Computed values

Zn8Se7S (F-43m); r2SCAN; m<sub>h</sub>* (Fröhlich model) 0.65 m_0; Frohlich mass (electron) 0.14 m_0
rh-In<sub>2</sub>O<sub>3</sub>; r2SCAN; m<sub>h</sub>* (Fröhlich model) 4.3 m_0; Frohlich mass (electron) 0.19 m_0
GaAlP<sub>2</sub> (R3m); r2SCAN; m<sub>h</sub>* (Fröhlich model) 0.61 m_0; Frohlich mass (electron) 0.39 m_0
2H-YCuO2 (P63/mmc); r2SCAN; m<sub>h</sub>* (Fröhlich model) 4.8 m_0; Frohlich mass (electron) 0.85 m_0
cooperite (PtS); r2SCAN; m<sub>h</sub>* (Fröhlich model) 1.1 m_0; Frohlich mass (electron) 1.1 m_0
InGeTe3 (P-31m); r2SCAN; m<sub>h</sub>* (Fröhlich model) 0.56 m_0; Frohlich mass (electron) 0.40 m_0
Sr<sub>2</sub>ZnSbN (P2<sub>1</sub>/m); r2SCAN; m<sub>h</sub>* (Fröhlich model) 0.35 m_0; Frohlich mass (electron) 0.72 m_0
Zn<sub>2</sub>(PO<sub>4</sub>)(OH) (P-1); r2SCAN; m<sub>h</sub>* (Fröhlich model) 3.9 m_0; Frohlich mass (electron) 0.43 m_0
InAlN<sub>2</sub> (Pna2<sub>1</sub>); r2SCAN; m<sub>h</sub>* (Fröhlich model) 1.8 m_0; Frohlich mass (electron) 0.22 m_0
wurtzite CdTe (P6<sub>3</sub>mc); r2SCAN; m<sub>h</sub>* (Fröhlich model) 0.59 m_0; Frohlich mass (electron) 0.096 m_0
In<sub>2</sub>S<sub>3</sub> (R-3c); r2SCAN; m<sub>h</sub>* (Fröhlich model) 0.87 m_0; Frohlich mass (electron) 0.10 m_0
BaGeO3 (P212121); r2SCAN; m<sub>h</sub>* (Fröhlich model) 6.0 m_0; Frohlich mass (electron) 0.43 m_0